DFT results

PdAuNiIn (Pmmm, orthorhombic)
functional: PBEsol
atomic volume: 15 Å^3/atom

YW$_{2}$B$_{6}$ (P6/mmm, hexagonal)
functional: MACE-MPA-0 (machine-learned potential)
atomic volume: 10 Å^3/atom

Ti$_{5}$Ge (Cmmm, orthorhombic)
functional: GAM
ΔE$_{f}$: -0.2 eV per atom

LiZrRuAs (F-43m, cubic)
functional: SevenNet-0+D3(BJ) (machine-learned potential)
atomic volume: 15 Å^3/atom

ordered Cs$_{0.5}$Rb$_{2.5}$Au$_{2}$I (C2, monoclinic)
functional: HSE06
atomic volume: 49 Å^3/atom

BeHg$_{4}$S$_{5}$ (I-4, tetragonal)
functional: HSE06
theoretical minimum direct band gap: 1.189 eV

3R-MoSe2 (R3m), -1.2% biaxial strain in the (0001) plane
functional: r2SCAN+rVV10
strain energy: 4.272 meV atom⁻¹
⟨σ$_{∥}$⟩ (tension positive): -2.770 GPa

Mg$_{3}$Y$_{6}$Cu$_{2}$Ni (Cmmm, orthorhombic), (010) plane strained biaxially by +1%
functional: r2SCAN
remark: without LO-TO splitting
top zone-centre optical mode: 218 1/cm